DFT results

r²SCAN run on SrZr(BO3)2 (R-3, no. 148) finished: theoretical band gap = 5.3 eV
r²SCAN run on PZT 75/25 (P1, no. 1) finished: theoretical band gap = 3.2 eV
r²SCAN run on Sr3ZrF10 (Cmcm, no. 63) finished: theoretical band gap = 6.7 eV
r2SCAN+rVV10 run on strontium oxide chloride (P63mc, no. 186) finished: theoretical band gap = 5.3 eV
r²SCAN run on Pt2AlCrO8 (Immm) finished: theoretical band gap = 0.0 eV
r²SCAN run on Mn3As (Cmcm, no. 63) finished: theoretical band gap = 0.0 eV
r2SCAN+rVV10 run on SmSI (R-3m, no. 166) (remark: 4f levels left out) finished: theoretical band gap = 2.7 eV
r²SCAN run on barium fluorozirconate (P21/c, no. 14) finished: theoretical band gap = 7.3 eV
r²SCAN run on thiospinel CuTi2S4 (Fd-3m) finished: theoretical band gap = 0.0 eV [observed: band gap 0 eV (spinel, metallic, no gap)]
r2SCAN+U run on fredrikssonite (Mg2MnO2(BO3)) finished: theoretical band gap = 1.4 eV
r2SCAN+rVV10 run on lanthanum monoiodide (P63/mmc, no. 194) finished: theoretical band gap = 0.0 eV
r²SCAN run on ScTi2N2 (Immm, no. 71) finished: theoretical band gap = 0.0 eV